First-principles data

RPBE//r2SCAN+rVV10 run on β-ZrF4(100) surface, ligand transfer F* + SiBr4 → Br* + SiFBr3, which hands Br to a top Zr atom (originally bonded to 6 F), surface area of 1.54 nm² per cell (remark: r2SCAN+rVV10 missed its lab check on barriers) finished: activation barrier (from the adsorbed state) = 1.17 eV, transition-state energy (relative to the separated reactants) = 1.88 eV, reverse barrier (from the adsorbed products) = 1.16 eV, overall barrier (largest rise from any state to a later one, desorption included) = 1.88 eV
RPBE//r2SCAN+rVV10 run on otherwise clean GaSb(110) surface, reaction AsH2* → AsH* + H* (decomposition of an adsorbed fragment; the group's H moves to a surface Sb atom that is three or more bonds from its site, and its As atom bonds to a surface Ga atom that is two bonds from its site) at two bonded surface atoms (Ga-AsH2 and Sb-H), A = 1.58 nm² per surface cell (remark: r2SCAN+rVV10 missed its lab check on barriers; the surface rearranged as it relaxed) finished: activation barrier = 1.54 eV, reverse barrier = 0.23 eV
HSE06-D3(BJ)//r2SCAN+rVV10 run on H-terminated Ge(100)-(2×1) (one H per dimer atom), etch step (*Ge)2GeF2 + HF(g) + NH3(g) → (*Ge)GeF3 + *GeH + NH3(g) (HF breaking the Ge-Ge back bond, with NH3 as the proton's relay; once the site has reacted with 1 HF), simulation cell of 1.28 nm² (remark: r2SCAN+rVV10 missed its lab check on barriers) finished: activation barrier (from the adsorbed state) = 1.59 eV, transition-state energy (relative to the separated reactants) = 0.50 eV, reverse barrier (from the adsorbed products) = 0.74 eV
HSE06-D3(BJ)//r2SCAN+rVV10 run on (101) surface of α-cristobalite SiO2 with 4.9 Q³ silanols per nm², reaction Sn-O-H* + InMe3 → Sn-O-InMe2* + CH4 (next cycle's ligand exchange; following O-H* + SnCl4 → O-SnCl3* + HCl and then O-SnCl3* + H2O → O-SnCl2(OH)* + HCl and then O-SnCl2(OH)* + H2O → O-SnCl(OH)2* + HCl and then O-SnCl(OH)2* + H2O → O-Sn(OH)3* + HCl; the grafted Sn is bonded to one O and one OH of the surface), in-plane supercell area of 1.63 nm² (remark: r2SCAN+rVV10 missed its lab check on barriers; other bonds change too; the starting surface has a lower form) finished: activation barrier (from the adsorbed state) = 0.64 eV, transition-state energy (relative to the separated reactants) = -0.34 eV, reverse barrier (from the adsorbed products) = 1.51 eV, overall barrier (largest rise from any state to a later one, desorption included) = 0.64 eV
r2SCAN+rVV10 run on β-Si3N4(0001) with 6.0 F and 6.0 NH per nm², ligand transfer F* + GeCl4 → Cl* + GeFCl3, which hands Cl to a top Si atom (originally bonded to 3 N and 1 F), 1.50 nm² cell (remark: this method missed its lab check on barriers) finished: activation barrier (from the adsorbed state) = 2.50 eV, transition-state energy (relative to the separated reactants) = 2.09 eV, reverse barrier (from the adsorbed products) = 1.87 eV, overall barrier (largest rise from any state to a later one, desorption included) = 2.50 eV
HSE06-D3(BJ)//r2SCAN+rVV10 with a ωB97M-V cluster correction run on H-terminated Si(100)-(2×1) (one H per dimer atom), etch step (*Si)2SiI2 → the surface without it + SiI2(g) (SiI2 leaving; once the site has reacted with 1 HI), simulation cell of 1.18 nm² (remark: r2SCAN+rVV10 missed its lab check on barriers; no saddle was found) finished: activation barrier = 3.50 eV
RPBE//r2SCAN+rVV10 run on H/Si(110) surface, H-covered everywhere but the reaction site, reaction I* + H* → HI(g) (recombinative desorption) at two top atoms that face each other across a trough (Ge-I and Ge-H), A = 1.25 nm² per surface cell (remark: r2SCAN+rVV10 missed its lab check on barriers; no saddle was found) finished: activation barrier = 2.00 eV
RPBE//r2SCAN+rVV10 run on otherwise clean InAs(110), reaction Cl* + H* → HCl(g) (recombinative desorption) at two top atoms that face each other across a trough (In-Cl and As-H), 1.57 nm² cell (remark: r2SCAN+rVV10 missed its lab check on barriers) finished: activation barrier = 0.43 eV, reverse barrier (from the adsorbed products) = 0.02 eV, overall barrier (largest rise from any state to a later one, desorption included) = 0.51 eV
ωB97M-V//r2SCAN+rVV10 run on (11-20) surface of α-AlF3, ligand transfer F* + Hhfac → hfac* + HF, which hands hfac to a top Al atom (originally bonded to 5 F), surface area of 1.39 nm² per cell (remark: r2SCAN+rVV10 missed its lab check on barriers) finished: activation barrier (from the adsorbed state) = 1.34 eV, transition-state energy (relative to the separated reactants) = -0.53 eV, reverse barrier (from the adsorbed products) = 0.33 eV
RPBE//r2SCAN+rVV10 run on clean InN(0001)-(2×2) surface with In adatoms, reaction Ga(C2H5)3(g) → Ga(C2H5)2* + C2H5* (dissociative adsorption; Ga(C2H5)2 goes to the In adatom and C2H5 to the In rest atom) at an adatom and the nearest rest atom (bare In and bare In), A = 1.30 nm² per surface cell (remark: r2SCAN+rVV10 missed its lab check on barriers; a barrierless path may exist; a lower path may exist) finished: activation barrier (from the adsorbed state) = 0.27 eV, reverse barrier = 0.35 eV, overall barrier (largest rise from any state to a later one) = 0.52 eV
RPBE//r2SCAN+rVV10 run on hydroxylated monoclinic HfO2(-111), with 2.3 terminal OH and 2.3 bridging OH per nm², reaction Fe(CO)5 → Fe(CO)4* + CO (neutral ligand's displacement), 1.31 nm² cell (remark: not checked against measurements) finished: activation barrier (from the adsorbed state) = 1.51 eV, transition-state energy (relative to the separated reactants) = 2.03 eV, reverse barrier (from the adsorbed products) = 0.11 eV, overall barrier (largest rise from any state to a later one, desorption included) = 2.03 eV
rev-vdW-DF2//r2SCAN+rVV10 run on adsorbate-free rutile TiO2(110), reaction H2S → SH* + H* (dissociative adsorption), A = 1.15 nm² per surface cell (remark: r2SCAN+rVV10 missed its lab check on barriers; sensitive to the slab's thickness) finished: activation barrier (from the adsorbed state) = 0.14 eV, transition-state energy (relative to the separated reactants) = -0.59 eV, reverse barrier = 0.27 eV
r2SCAN+rVV10 run on hydroxylated cubic bixbyite In2O3(111) with 3.4 bridging OH groups per nm², reaction OH* + NH3 → NH2* + H2O (surface group's replacement), A = 1.78 nm² per surface cell (remark: not checked against measurements; the barrier may be largely the molecule's release from another site) finished: activation barrier (from the adsorbed state) = 1.03 eV, transition-state energy (relative to the separated reactants) = -0.09 eV, reverse barrier (from the adsorbed products) = 0.40 eV, overall barrier (largest rise from any state to a later one, desorption included) = 1.43 eV
rev-vdW-DF2//r2SCAN+rVV10 run on GaAs(110) (clean surface), etch step CHF3(g) → CHF2 (on 1 As) + F (on 1 Ga) (CHF3 breaking its C-F bond), simulation cell of 1.35 nm² (remark: not checked against measurements) finished: activation barrier (from the adsorbed state) = 1.23 eV, transition-state energy (relative to the separated reactants) = 1.01 eV, reverse barrier = 1.63 eV, overall barrier (largest rise from any state to a later one) = 1.23 eV
r2SCAN+rVV10 run on bare amorphous Al2O3, ligand transfer O* + NbCl5 → O-NbCl4* + Cl*, which hands Cl to a top Al atom (originally bonded to 3 O), 1.11 nm² cell (remark: not checked against measurements; a higher saddle may lie on the way; a ligand has nearly transferred in the adsorbed state; one patch of a glass that a learned potential made) finished: activation barrier (from the adsorbed state) = 0.81 eV
ωB97M-V//r2SCAN+rVV10 run on ZnF2(110), ligand transfer F* + GaCl3 → Cl* + GaFCl2, which hands Cl to a top Zn atom (originally bonded to 5 F), surface area of 1.65 nm² per cell (remark: r2SCAN+rVV10 missed its lab check on barriers; no saddle was found) finished: activation barrier (from the adsorbed state) = 2.11 eV
r2SCAN+rVV10 run on otherwise H-covered 3C-SiC(001)-2×1, reaction SiF4(g) → SiF3* + F* (dissociative adsorption) at the two atoms of one dimer (bare Si and bare Si), 1.52 nm² cell (remark: this method missed its lab check on barriers) finished: activation barrier (from the adsorbed state) = 0.11 eV, transition-state energy (relative to the separated reactants) = -0.21 eV, reverse barrier = 2.63 eV, overall barrier (largest rise from any state to a later one) = 0.11 eV
HSE06-D3(BJ)//r2SCAN+rVV10 run on otherwise H-covered AlN(0001), reaction NH3(g) + C2H5* → NH2* + C2H6(g) (exchange with a surface group; the molecule's H atom bonds to the surface group's C atom, and the rest of the molecule stays on the surface) at a surface Al atom, H on three top atoms in four, a neighbouring Al bears H, 1.00 nm² cell (remark: not checked against measurements; a higher saddle may lie on the way; the barrier may be largely the molecule's release from another site) finished: activation barrier (from the adsorbed state) = 1.50 eV, transition-state energy (relative to the separated reactants) = -1.05 eV, reverse barrier (from the adsorbed products) = 0.98 eV
rev-vdW-DF2//r2SCAN+rVV10 run on pristine GaP(110), reaction PH2C(CH3)3(g) → PHC(CH3)3* + H* (dissociative adsorption; PHC(CH3)3 goes to the Ga atom and H to the P atom) at two bonded surface atoms (bare Ga and bare P), in-plane supercell area of 1.25 nm² (remark: r2SCAN+rVV10 missed its lab check on barriers) finished: activation barrier (from the adsorbed state) = 1.25 eV, transition-state energy (relative to the separated reactants) = 0.11 eV, reverse barrier = 0.95 eV
RPBE//r2SCAN+rVV10 run on pristine Ta(110) surface, reaction Br* + H* → HBr (ligand's removal by adsorbed hydrogen; following HBr → Br* + H*), A = 1.23 nm² per surface cell (remark: not checked against measurements; no saddle was found) finished: activation barrier = 3.04 eV
RPBE//r2SCAN+rVV10 run on bare IrO2(110), etch step *OH + *OH → *O + H2O(g) (H2O forming from OH and a neighbouring OH; once the site has reacted with 2 HF), 1.20 nm² cell (remark: not checked against measurements; its electronic state is in doubt; the initial surface may have a lower form) finished: activation barrier = 2.27 eV
ωB97M-V//r2SCAN+rVV10 run on otherwise clean InP(110) surface, reaction Cl* + H* → HCl(g) (recombinative desorption) at two bonded surface atoms (In-Cl and P-H), A = 1.47 nm² per surface cell (remark: r2SCAN+rVV10 missed its lab check on barriers) finished: activation barrier = 1.65 eV, reverse barrier (from the adsorbed products) = 0.46 eV, overall barrier (largest rise from any state to a later one, desorption included) = 1.65 eV
HSE06-D3(BJ)//r2SCAN+rVV10 run on hydroxylated wurtzite ZnO(0001), with 5.6 bridging OH per nm², reaction O-ZnMe* + H2O → O-Zn(OH)* + CH4 (co-reactant's ligand exchange; following O-H* + ZnMe2 → O-ZnMe* + CH4; the grafted Zn is bonded to one O and one OH of the surface), 1.08 nm² cell (remark: r2SCAN+rVV10 missed its lab check on barriers; a lower path may exist; the barrier may be largely the molecule's release from another site; the polar slab has an unscreened field) finished: activation barrier (from the adsorbed state) = 1.39 eV, transition-state energy (relative to the separated reactants) = 0.24 eV, reverse barrier (from the adsorbed products) = 1.15 eV
r2SCAN+rVV10 run on hydrogenated amorphous silicon, with 10% H (modelled as H12Si108), reaction Si-Si + H2S → Si-SH + H-Si of one molecule with one Si-Si bond, at one 2.36 Å bond picked as typical, with the attacked Si bonded to 4 Si, and the leaving Si to 4 Si at angles of 88°, 102° and 111° to the bond (remark: barely checked against measurements; a learned potential made the glass; other bonds change too; probably about 0.2 eV too low, to judge by coupled cluster on molecules; includes the molecule's move from another atom, where it may react more easily) finished: activation barrier (from the molecule's lowest state beside the bond) = 0.45 eV